Simulation summary

With r²SCAN, we obtain for a Ta dopant on a Ti site (Ta_Ti) in Ti2N in P4_2/mnm (remark: not checked against measurements) a solution energy (against bulk Ta and bulk Ti) of 0.70 eV.
With RPBE ΔSCF on r2SCAN+rVV10 geometries, we obtain for an F atom (bonded to W; one of 6 alike) of gaseous tungsten hexafluoride (WF6) (free molecule) (remark: its lab check passed, but lacked some of these elements) a core-level F 1s binding energy (from the vacuum level, calibrated to one measured line) of 693.14 eV and a core-level F 1s binding-energy shift (relative to F bonded to H in gaseous HF) of -1.17 eV.
With LAK, we obtain for monoclinic NbTe2 in C2/m (structure optimized with r2SCAN, axes chosen so that a > c > b) (remark: without dispersion, so weakly bound layers or chains may lie too far apart) a mean Fermi velocity of 3.61 ×10⁵ m/s.
Calculations on an In atom (neighbours O at 2.09, 2.12, 2.13, 2.22, 2.41 and 2.56 Å; nearest metal Zn at 3.19 Å; 3.37 Å from the defect) at an O vacancy (charge +2; the missing O was bonded to 1 In, 1 Ga and 2 Zn; nearest metals Zn at 1.6 Å, In at 2.3 Å, Zn at 2.3 Å, Ga at 2.7 Å and In at 3.4 Å) in amorphous InGaZnO4 (cooled at 270 K/ps) with LAK ΔSCF on r2SCAN geometries (remark: not checked against measurements; a learned potential made the glass; without the cell's charged background, about 0.2 eV higher per unit of positive charge) yield a core-level In 3d binding-energy shift (relative to its element's mean in the defect-free film) of 0.59 eV.